First-principles data

compound & system & method & remark & result \\
\hline
a-SiO$_{2}$ with a low mass density & one triplet O2 molecule & transition-state theory on r²SCAN on r²SCAN+rVV10 geometries & not checked against measurements; the glass is a bond-switching model; the search can miss sites where the gas takes an electron or reacts; uncertain by an order of magnitude or more; a real film may be far more permeable; in some cells the top is approximate, as no saddle converged, or what the saddle joins is unconfirmed & log₁₀[P/(mol m⁻¹ s⁻¹ Pa⁻¹)] for the dilute gas at 25 °C, 5-cell median -13.0; log₁₀[P/(mol m⁻¹ s⁻¹ Pa⁻¹)] for the dilute gas at 200 °C, 5-cell median -13.0; log₁₀[P/(mol m⁻¹ s⁻¹ Pa⁻¹)] for the dilute gas at 400 °C, 5-cell median -12.9; log₁₀[P/(mol m⁻¹ s⁻¹ Pa⁻¹)] for the dilute gas at 900 °C, 5-cell median -12.7 \\
organosilicate glass (SiCOH) with one methyl group to three Si (modelled as Si30C10O55H30) & one H2 molecule, at one cell's bottleneck, in a ring of 13 Si and 13 O atoms, centred 1.55 Å from the nearest atom of the undisturbed glass, closest contact H to H 2.10 Å & transition-state theory on r²SCAN+rVV10 & not checked against measurements; the glass is a bond-switching model; uncertain by an order of magnitude or more; a real film may be far more permeable & log10(P in mol/m/s/Pa) for the given cell, dilute-gas regime, 25 °C -17.6; log10(P in mol/m/s/Pa) for the given cell, dilute-gas regime, 200 °C -15.8; log10(P in mol/m/s/Pa) for the given cell, dilute-gas regime, 400 °C -14.8 \\
organosilicate glass (SiCOH) with CH2 as a quarter of its bridges (modelled as Si32C16O48H32) & one Kr atom, at one cell's bottleneck, in a ring of 11 Si, 3 C and 8 O atoms, centred 0.95 Å from the nearest atom of the undisturbed glass, closest contact Kr to H 2.43 Å & transition-state theory on r²SCAN+rVV10 & not checked against measurements; the glass is a bond-switching model; uncertain by an order of magnitude or more; a real film may be far more permeable & log10(P in mol/m/s/Pa) for the given cell, dilute-gas regime, 200 °C -31.6; log10(P in mol/m/s/Pa) for the given cell, dilute-gas regime, 400 °C -26.5 \\
amorphous Si$_{28}$B$_{24}$N$_{54}$C$_{8}$H$_{10}$ cell representing SiBCN with 8 at.% H & one Ar atom & transition-state theory on rev-vdW-DF2 on r²SCAN+rVV10 geometries & not checked against measurements; the glass is a bond-switching model; may hold only below about 10^5 Pa; uncertain by an order of magnitude or more; a real film may be far more permeable & log₁₀[P/(mol m⁻¹ s⁻¹ Pa⁻¹)] for the dilute gas at 25 °C, 5-cell median -42.3 \\
organosilicate glass (SiCOH) with CH3/Si = 1 (Si$_{22}$C$_{22}$O$_{33}$H$_{66}$ model) & one He atom, single-cell bottleneck, center-to-nearest-atom distance 1.64 Å in the pristine glass, closest approach 2.29 Å between He and H & transition-state theory on r²SCAN+rVV10 & not checked against measurements; the glass is a bond-switching model; the top is approximate, as no saddle converged; uncertain by an order of magnitude or more; a real film may be far more permeable & log10(P in mol/m/s/Pa) for the given cell, dilute-gas regime, 25 °C -14.5; log10(P in mol/m/s/Pa) for the given cell, dilute-gas regime, 200 °C -13.8; log10(P in mol/m/s/Pa) for the given cell, dilute-gas regime, 400 °C -13.5 \\
a-SiOC (9 at.% C, H-free, Si$_{42}$C$_{10}$O$_{64}$ supercell) & one CO2 molecule & transition-state theory on PBE0-D3(BJ) on r²SCAN+rVV10 geometries & not checked against measurements; the glass is a bond-switching model; for the intact gas, which may also react with the glass; uncertain by an order of magnitude or more; a real film may be far more permeable; in some cells one of the path's saddles is unconfirmed, so the barrier may be too low & log₁₀[P/(mol m⁻¹ s⁻¹ Pa⁻¹)] for the dilute gas at 200 °C, 5-cell median -20.6; log₁₀[P/(mol m⁻¹ s⁻¹ Pa⁻¹)] for the dilute gas at 400 °C, 5-cell median -19.0; log₁₀[P/(mol m⁻¹ s⁻¹ Pa⁻¹)] for the dilute gas at 900 °C, 5-cell median -17.3 \\
amorphous SiC:H with a hydrogen content of 42 at.% (simulation cell Si$_{40}$C$_{44}$H$_{60}$) & one Ne atom, bottleneck in one glass cell, ring composition 12 Si + 12 C, center-to-nearest-atom distance 1.52 Å in the unperturbed host, shortest contact r(Ne···H) = 1.95 Å & transition-state theory on r²SCAN+rVV10 & not checked against measurements; the glass is a bond-switching model; uncertain by an order of magnitude or more; a real film may be far more permeable & log10(P in mol/m/s/Pa) for the given cell, dilute-gas regime, 25 °C -30.9; log10(P in mol/m/s/Pa) for the given cell, dilute-gas regime, 200 °C -24.7; log10(P in mol/m/s/Pa) for the given cell, dilute-gas regime, 400 °C -21.5 \\
amorphous TiO2 & one H2O molecule & transition-state theory on r²SCAN on r²SCAN+rVV10 geometries & not checked against measurements; a learned potential made the glass; may hold only below about 10^1 Pa; for the intact gas, which may also react with the glass; uncertain by an order of magnitude or more; a real film may be far more permeable; in some cells the gas reacts beyond the saddle, or a lower path may be missing, or the gas only turns or shifts at the saddle & log₁₀[P/(mol m⁻¹ s⁻¹ Pa⁻¹)] for the dilute gas at 25 °C, 5-cell median -46.0 \\